Computed values

tetragonal Ba2TaO4 (No. 139) was studied in r2SCAN, where its width of the clear window above the lowest plasmon equals 3.04 eV, its width of the hyperbolic range of photon energy equals 0.43 eV, its chroma C* equals 25, its lightness L* equals 29, its redness a* equals 25 and its yellowness b* equals -3.
hexagonal ZnSc4N3 (No. 194) was studied in r2SCAN, where its width of the clear window above the lowest plasmon equals 0.00 eV, its width of the hyperbolic range of photon energy equals 0.00 eV, its chroma C* equals 5, its lightness L* equals 55, its redness a* equals 0.00 and its yellowness b* equals -5.
Within r2SCAN, CsCl-type YMg is found to have a width of the clear window above the lowest plasmon of 0.00 eV, a width of the hyperbolic range of photon energy of 0.00 eV, a chroma C* of 7, a lightness L* of 77.6, a redness a* of 5 and a yellowness b* of -5.
La2MoN3 (Immm) was studied in r2SCAN, where its width of the clear window above the lowest plasmon equals 0.00 eV, its width of the hyperbolic range of photon energy equals 0.36 eV, its chroma C* equals 11, its lightness L* equals 69, its redness a* equals 4 and its yellowness b* equals 10.
DySe (Fm-3m) was studied in r2SCAN, where its width of the clear window above the lowest plasmon equals 0.00 eV, its width of the hyperbolic range of photon energy equals 0.00 eV, its chroma C* equals 46, its lightness L* equals 83.8, its redness a* equals 1 and its yellowness b* equals 46.
Within r2SCAN+rVV10, tetragonal Sr4LaTe5 (No. 139) is found to have a width of the clear window above the lowest plasmon of 0.21 eV, a width of the hyperbolic range of photon energy of 0.28 eV, a chroma C* of 11, a lightness L* of 48.2, a redness a* of 1 and a yellowness b* of -11.
Within r2SCAN+rVV10, cubic Ga3Se4 (No. 215) is found to have a width of the clear window above the lowest plasmon of 0.00 eV, a width of the hyperbolic range of photon energy of 0.00 eV, a chroma C* of 19, a lightness L* of 44, a redness a* of -3 and a yellowness b* of -19.
Within r2SCAN+rVV10, Tm3InN (Pm-3m) is found to have a width of the clear window above the lowest plasmon of 0.42 eV, a width of the hyperbolic range of photon energy of 0.00 eV, a chroma C* of 4, a lightness L* of 77.7, a redness a* of -1 and a yellowness b* of 4.
cubic Ga3S4 (No. 215) was studied in r2SCAN+rVV10, where its width of the clear window above the lowest plasmon equals 1.14 eV, its width of the hyperbolic range of photon energy equals 0.00 eV, its chroma C* equals 22, its lightness L* equals 35, its redness a* equals -7 and its yellowness b* equals -21.
Within r2SCAN+rVV10, orthorhombic K2Cu3US5 (No. 63) is found to have a width of the clear window above the lowest plasmon of 0.57 eV, a width of the hyperbolic range of photon energy of 0.37 eV, a chroma C* of 6, a lightness L* of 55, a redness a* of 0.00 and a yellowness b* of 6.
orthorhombic LiNd2S3 (No. 71) was studied in r2SCAN, where its width of the clear window above the lowest plasmon equals 1.56 eV, its width of the hyperbolic range of photon energy equals 0.44 eV, its chroma C* equals 11, its lightness L* equals 37, its redness a* equals 2 and its yellowness b* equals -11.
tetragonal Ta4N5 (No. 87) was studied in r2SCAN+rVV10, where its width of the clear window above the lowest plasmon equals 0.00 eV, its width of the hyperbolic range of photon energy equals 0.77 eV, its chroma C* equals 8, its lightness L* equals 85, its redness a* equals -3 and its yellowness b* equals 8.
Ca3Sb2O (Cmcm) was studied in r2SCAN+rVV10, where its width of the clear window above the lowest plasmon equals 0.13 eV, its width of the hyperbolic range of photon energy equals 2.24 eV, its chroma C* equals 22, its lightness L* equals 69, its redness a* equals -6 and its yellowness b* equals 21.
Within r2SCAN, rhombohedral ScTiN2 (No. 166) is found to have a width of the clear window above the lowest plasmon of 0.00 eV, a width of the hyperbolic range of photon energy of 0.00 eV, a chroma C* of 5, a lightness L* of 51, a redness a* of 5 and a yellowness b* of 1.
rhombohedral Li2SrZn2Si2 (No. 166) was studied in r2SCAN, where its width of the clear window above the lowest plasmon equals 0.00 eV, its width of the hyperbolic range of photon energy equals 0.07 eV, its chroma C* equals 2, its lightness L* equals 68, its redness a* equals 1 and its yellowness b* equals -1.
ZnIn5O8 (F-43m) was studied in r2SCAN, where its width of the clear window above the lowest plasmon equals 2.83 eV, its width of the hyperbolic range of photon energy equals 0.00 eV, its chroma C* equals 19, its lightness L* equals 18, its redness a* equals -2 and its yellowness b* equals -19.